| Compound | Symmetry | System | Theory | Remark | ΔE_sub [eV] |
|---|---|---|---|---|---|
| SrIn2P2 | P6_3/mmc | Ba atom occupying a Sr lattice site (Ba_Sr), 1/6 substitution | MACE-MPA-0 (machine-learned potential) | - | 0.22 |
| TaNb2WRu2 | P4mm | Bi substituting for Ta, 1 in 4 | SCAN | doubtful: it includes the strain energy of another functional's geometry | 2.98 |
| CsFeS2 | Imm2 | P substituting for S (6-fold site), 1 in 16 | vdW-DF-C09 | doubtful: it includes the strain energy of another functional's geometry | 2.09 |
| 2H-AlN | - | C atom occupying a N lattice site (C_N), (0001)-oriented, in-plane biaxial strain of +2.4%, 1 of 24 sites doped | GGA-PBEsol | - | 4.77 |
| Se | P3_121 | substitutional Cl (Cl_Se), (0001)-oriented, in-plane biaxial strain of -0.8%, 1 of 27 sites doped | r²SCAN | doubtful: it includes the strain energy of another functional's geometry | 0.32 |
| Mo3CrN4 | P-3m1 | Co substituting for Cr, 1 in 4 | PET-OMat-S (machine-learned potential) | - | 1.03 |
| alpha-Hf | - | substitutional Ta (Ta_Hf), 1/36 substitution | GGA-PBE | doubtful: it includes the strain energy of another functional's geometry | 0.36 |
| Mn2Co21B6 | Fm-3m | Pt atom occupying a Co lattice site (Pt_Co) (12-fold site), 1/21 substitution | MACE-MPA-0 (machine-learned potential) | - | 0.30 |